DFT results

alpha-cobalt sulfate, T = 600 K by r²SCAN+U -> lattice thermal conductivity 3.3 W/(m K), isotopically pure lattice thermal conductivity 3.3 W/(m K), lattice thermal conductivity in 100 nm grains 2.8 W/(m K), lattice thermal diffusivity 1.0 mm²/s, isochoric heat capacity 3.18 MJ/(m³ K), heat capacity weighted anharmonic linewidth percent of frequency 4.1
Ba<sub>2</sub>Ag(BO<sub>3</sub>)<sub>2</sub> (space group C2/m, #12), T = 300 K by r2SCAN meta-GGA -> lattice thermal conductivity 3.0 W/(m K), isotopically pure lattice thermal conductivity 3.0 W/(m K), lattice thermal conductivity in 100 nm grains 2.3 W/(m K), lattice thermal diffusivity 1.5 mm²/s, isochoric heat capacity 2.06 MJ/(m³ K), heat capacity weighted anharmonic linewidth percent of frequency 2.7
SrCuAs (space group P6<sub>3</sub>/mmc, #194), T = 300 K by r2SCAN meta-GGA -> lattice thermal conductivity (a) 6.0 W/(m K), lattice thermal conductivity (b) 6.0 W/(m K), lattice thermal conductivity (c) 4.2 W/(m K)
CdZn<sub>4</sub>Se<sub>5</sub> (space group R3m, #160), T = 300 K by r2SCAN meta-GGA -> lattice thermal conductivity (a) 8.2 W/(m K), lattice thermal conductivity (b) 8.2 W/(m K), lattice thermal conductivity (c) 5.5 W/(m K)
Cs2Cd(SeO3)2 (space group R-3m), at 300 K by r2SCAN meta-GGA -> lattice thermal conductivity (a) 1.5 W/(m K), lattice thermal conductivity (b) 1.5 W/(m K), lattice thermal conductivity (c) 0.79 W/(m K)
MnCrSnO<sub>6</sub> (space group P4<sub>2</sub>nm, #102), T = 600 K by r²SCAN+U -> lattice thermal conductivity 7.9 W/(m K), isotopically pure lattice thermal conductivity 8.0 W/(m K), lattice thermal conductivity in 100 nm grains 5.9 W/(m K), lattice thermal diffusivity 2.2 mm²/s, isochoric heat capacity 3.68 MJ/(m³ K), heat capacity weighted anharmonic linewidth percent of frequency 2.5
polar orthorhombic hafnium oxide (space group Pca2<sub>1</sub>, #29), T = 300 K by r2SCAN meta-GGA -> lattice thermal conductivity 11 W/(m K), isotopically pure lattice thermal conductivity 11 W/(m K), lattice thermal conductivity in 100 nm grains 6.9 W/(m K), lattice thermal diffusivity 3.9 mm²/s, isochoric heat capacity 2.82 MJ/(m³ K), heat capacity weighted anharmonic linewidth percent of frequency 1.7 [experiment: HfO2 (phase not stated): thermal conductivity = 1.1 W/(m K) (298 K)]
ruarsite (RuAsS) (space group P2<sub>1</sub>/c, #14), T = 600 K by r2SCAN meta-GGA -> lattice thermal conductivity 15 W/(m K), isotopically pure lattice thermal conductivity 16 W/(m K), lattice thermal conductivity in 100 nm grains 9.4 W/(m K), lattice thermal diffusivity 6.2 mm²/s, isochoric heat capacity 2.46 MJ/(m³ K), heat capacity weighted anharmonic linewidth percent of frequency 0.69
K<sub>6</sub>CoS<sub>4</sub> (space group P6<sub>3</sub>mc, #186), T = 300 K by r²SCAN+rVV10 -> lattice thermal conductivity 1.4 W/(m K), isotopically pure lattice thermal conductivity 1.4 W/(m K), lattice thermal conductivity in 100 nm grains 1.1 W/(m K), lattice thermal diffusivity 1.0 mm²/s, isochoric heat capacity 1.41 MJ/(m³ K), heat capacity weighted anharmonic linewidth percent of frequency 3.0
Sm2(CN2)3 (space group C2/m), at 300 K by r2SCAN meta-GGA -> lattice thermal conductivity 8.0 W/(m K), isotopically pure lattice thermal conductivity 8.2 W/(m K), lattice thermal conductivity in 100 nm grains 5.3 W/(m K), lattice thermal diffusivity 4.0 mm²/s, isochoric heat capacity 2.01 MJ/(m³ K), heat capacity weighted anharmonic linewidth percent of frequency 1.8
bilayer strontium ruthenate (space group Ccce, #68), T = 300 K by r2SCAN meta-GGA -> lattice thermal conductivity (a) 1.7 W/(m K), lattice thermal conductivity (b) 0.98 W/(m K), lattice thermal conductivity (c) 1.7 W/(m K)
Ca<sub>2</sub>NiN<sub>2</sub> (space group I4/mmm, #139), T = 300 K by r2SCAN meta-GGA -> lattice thermal conductivity 14 W/(m K), isotopically pure lattice thermal conductivity 15 W/(m K), lattice thermal conductivity in 100 nm grains 9.7 W/(m K), lattice thermal diffusivity 6.4 mm²/s, isochoric heat capacity 2.23 MJ/(m³ K), heat capacity weighted anharmonic linewidth percent of frequency 1.1